Task: estimate the PBEsol on HSE06 geometries result for a Mg atom occupying an Al lattice site paired with a Mg atom occupying an Al lattice site (MgAl–MgAl) in wurtzite AlN (charge 0, spin 1, about Cs symmetry, nucleus: N with 2 Al at 1.87 Å and 2 Mg at 2.02 to 2.19 Å, with the most spin).
Answer: isotropic ¹⁴N hfcc 5.29 MHz, axial part b of the ¹⁴N hyperfine interaction (A∥ = a_iso + 2b) 11.9 MHz, ¹⁴N nuclear quadrupole coupling constant 4.15 MHz and site spin magnetisation (Voronoi-cell integration) 0.533 electrons

Task: estimate the r2SCAN+rVV10 result for the band of the torsion of OH bonded to Hf (one mode per cell) at the reacting site before the step O-H* + O-MoO2Cl* → (O)2MoO2* + HCl (earlier: MoO2Cl2 binds at O-H and loses Cl as HCl) on OH-covered monoclinic HfO2(-111) (2.3 terminal OH nm⁻², 2.3 bridging OH nm⁻²) (cell covering 1.3 square nanometres) (remark: other bonds also changed, which the equation doesn't show).
Answer: assigned motion's contribution to the vibrational band 72 %

Q: What does HSE06 on r2SCAN geometries give for an O atom (bonded to 2 In and 1 Ga; 2.88 Å from the defect) at an O vacancy holding one H (charge +1; as H on metal; the missing O was bonded to 2 In and 2 Ga; nearest metals Ga at 1.9 Å, In at 2.1 Å, In at 2.3 Å, Ga at 2.5 Å and Ga at 3.7 Å) in non-crystalline In-Ga oxide of metal composition In:Ga = 1:2 (remark: such values missed their lab check; a learned potential made the glass; the structure isn't a minimum in HSE06)?
A: The ¹⁷O C_Q is 5.84 MHz.

Q: What does r2SCAN+rVV10 give for the reaction O-AlEt2* + H2O2 → O-AlEt(OOH)* + C2H6 (co-reactant's ligand exchange; following O-H* + AlEt3 → O-AlEt2* + C2H6; the grafted Al is bonded to one O and one OH of the surface) on α-cristobalite SiO2(101) surface with 4.9 single silanol groups/nm² (calculated in a cell of 1.63 square nanometers)?
A: The TS bond length of the new Al-O bond is 1.87 Å, the TS bond length of the new H-O bond is 1.36 Å, the TS bond length of the new H-C bond is 1.40 Å, the interatomic O-H distance at the TS for the shorter of two bonds that break is 1.09 Å, the transition-state O-H bond length, longer of the two bonds broken is 1.25 Å and the TS bond length of the scissile Al-C bond is 2.09 Å.

Task: estimate the HSE result for a F atom occupying a C lattice site paired with a Sc atom occupying a Si lattice site (FC–ScSi) in 4H-SiC (4H polytype, charge +1, spin 1/2, on the hexagonal site of C and the quasi-cubic site of Si, about Cs symmetry, nucleus: Si with 4 C at 1.87 to 1.90 Å, 2.89 Å from the atom with the most spin).
Answer: site spin magnetisation (Voronoi-cell integration) 0.029 electrons, atomic s spin population ρ_s (PAW sphere) 0.004 electrons, l = 1 component of the spin population in the atom's PAW sphere 0.008 electrons and d-projected spin magnetization within the atom's PAW sphere 0.006 electrons

Task: estimate the r²SCAN result for BN (P63mc, #186) (wurtzite-type, stretched along [2-1-10] with transverse and shear stresses relaxed to zero) (remark: on a k-mesh that may miss the band edges; past the first instability in r2SCAN).
Answer: computed band-gap energy at 17.5% tensile elongation 3.46 eV, computed band-gap energy at 20% tensile elongation 3.14 eV, computed band-gap energy at 22.5% tensile elongation 2.85 eV, computed band-gap energy at 25% tensile elongation 2.61 eV and computed band-gap energy at 27.5% tensile elongation 2.45 eV

Task: estimate the rev-vdW-DF2//r2SCAN+rVV10 result for the removal of one surface atom as GeF4(g) on pristine rutile GeO2(110) after substitution of 2 F for each of 8.4 O/nm² (simulation cell with a 1.07 nm² cross-section parallel to the surface) (remark: not checked against measurements; an upper bound; sensitive to the slab's thickness).
Answer: lowest-energy removal cost among the sites examined, any ligands taken off the surface 0.86 eV

Q: What does LDA give for polar orthorhombic Hf0.25Zr0.75O2 (space group 29) with cation-site Mg at 3.12% and compensating O vacancies on 1.56% of the O sublattice (zero stress, one Zr24Hf7MgO63 special quasirandom structure (SQS))?
A: The mean strain-clamped static permittivity, electronic plus ionic is 23.8, the ε_a at fixed strain (static, long axis) is 20.5, the static dielectric constant along b at fixed strain is 25.4 and the clamped static relative permittivity along the polar axis c is 25.5.

Q: What does GGA-PBEsol give for the band of the scissor of GeH2 bonded to two Ge (one mode per cell) at the reacting site after the step Ge2H6(g) → Ge2H5* + H* (at the two atoms of one dimer (bare Si and bare Ge)) on (2×1) Si(001) with H termination everywhere else (cell covering 2.4 square nanometres) (remark: not checked against measurements; the product may have lower forms)?
A: The IR intensity per cell with the field normal to the surface is 23 km/mol.

Q: What does B3LYP-D4/C-PCM give for the 1st TS of Si-Ge scission in SiGe wet etching (etchant HF, water solvent, cluster model SiH2(GeH3)-GeH3) (2 further explicit waters, etchant at 1 mol/L, associative path; at this point: Si-F forms and 2 H transfers)?
A: The Si–Ge(leaving group) distance is 2.593 Å, the magnitude of the unstable-mode frequency is 79 cm^-1, the bond-forming Si–F distance is 1.775 Å and the angle between the forming bond and the leaving-group bond is 171 degrees.

Task: estimate the HSE06+rVV10 on r2SCAN+rVV10 geometries result for Zr adatom on suspended single-layer 1H-MoS2 with a single Re_Mo substitution (adatom binding site, substrate supercell of 81 atoms).
Answer: E_HOMO vs. vacuum level on the side with the atom -4.66 eV and LUMO energy relative to the vacuum level on the atom's side -3.87 eV

Q: What does HSE06-D3(BJ)//r2SCAN+rVV10 give for the etch step (*N)2(*NH)Si(NH2) + HF(g) + MeOH(g) → (*N)2(*NH)SiF + CH3OH(g) + NH3(g) (HF replacing NH2, with MeOH as the proton's relay) on Si3N4(0001) (β phase) covered by NH2 at 6.0 per nm² and NH at 6.0 per nm² (simulation cell with a 1.50 nm² cross-section parallel to the surface) (remark: not checked against measurements; a proton is already shared or passed in the adsorbed state; other bonds change too)?
A: The combined adsorption energy of the two reactant molecules before reaction (negative = exothermic) is -1.38 eV.

Q: What does HSE give for interstitial O near the interface of orthorhombic Hf0.5Zr0.5O2(100) on amorphous SiO2 (1.2 Å into the amorphous SiO2 from interface 1, bonded to 1 O + 1 Si at charge +2, bonded to 1 Hf + 1 Si at charge -2) (remark: one site in one model; not converged with the cell's size; this method missed its lab check; includes rebonding)?
A: The ΔQ between the relaxed geometries of charge states 0 and -2 is 20.3 amu^½ Å.

Q: What does PBEsol on HSE06 geometries give for a F atom occupying an O lattice site paired with a F atom occupying an O lattice site (FO–FO) in cubic Y2O3 (charge -1, spin 1/2, about C1 symmetry, nucleus: F with 4 Y at 2.33 to 2.42 Å, 1 F at 2.49 Å and 4 O at 2.58 to 2.65 Å, part of the defect, 4.5 Å from the atom with the most spin) (remark: in a test radical the isotropic part was over 25% off the all-electron value)?
A: The a_iso(¹⁹F) is -0.10 MHz and the axial component b of the fluorine-19 hyperfine interaction (A∥ = a_iso + 2b) is 0.34 MHz.

Q: What does optB88-vdW on rev-vdW-DF2 geometries give for an ordered monolayer of the carboxylic acid C9H18O2 (R-COOH → RCOO* + ½ H2, R = octyl) on bare (111)-oriented platinum surface (3.75 molecules/nm², 1 per cell) (remark: not checked against measurements)?
A: The ΔE_rxn per molecule (vs uncoated surface + gas, negative if favourable) is -1.11 eV.

Task: estimate the harmonic transition-state theory on rev-vdW-DF2 result for the reaction Si3H8* → SiH3SiH2* + SiH3* on Ru/Si-terminated CsCl-type RuSi(110) precovered with 7.2 Cl per nm² (0.97 nm² of surface per periodic cell) (remark: this method missed its lab check on clean surfaces' barriers; the surface itself rearranges; the layer rearranges into a higher form than its reference, and a lower one may exist; it may split as it lands; only an estimate, as no saddle converged).
Answer: log10 of the forward rate constant in s⁻¹ at 200 °C 4.9, log10 of the forward rate constant in s⁻¹ at 300 °C 6.2 and log10 of the forward rate constant in s⁻¹ at 400 °C 7.2